Crystal & System & Method & Remark & Result \\
\hline
bare wurtzite ZnO(10-10) & ordered monolayer of the thiol C18H38S (R-SH → RS* + H*, R = octadecyl, H* on a surface anion), 2.98 molecules per nm², 1 per cell & optB88-vdW on rev-vdW-DF2 geometries & this kind of calculation missed its lab check; such changes were mostly too negative & ΔWF upon coating (vacuum-level offset, band bending not included) -1.18 eV \\
bare Cu(111) surface & ordered monolayer of the alcohol C4H10O (R-OH → RO* + ½ H2, R = butyl), 3.64 molecules per nm², 1 per cell & BEEF-vdW on rev-vdW-DF2 geometries & this kind of calculation missed its lab check; such changes were mostly too negative & overlayer-induced change in work function ΔW -1.36 eV \\
unmodified Cu$_2$O (111) surface & ordered monolayer of the amine C4H11N (R-NH2 → RNH2*, R = butyl), 4.84 molecules per nm², 3 per cell & optB88-vdW on rev-vdW-DF2 geometries & this kind of calculation missed its lab check; such changes were mostly too negative; a non-stoichiometric surface may be more stable; not every molecule is bonded to the surface; includes a rearrangement of the surface & ΔWF upon coating (vacuum-level offset, band bending not included) -2.49 eV \\
bare α-Al2O3(0001) & ordered monolayer of the sulfonic acid C4H10O3S (R-SO3H → RSO3* + H*, R = butyl, H* on a surface anion), 3.41 molecules per nm², 2 per cell & rev-vdW-DF2 & this kind of calculation missed its lab check; such changes were mostly too negative & ΔWF upon coating (vacuum-level offset, band bending not included) -0.03 eV \\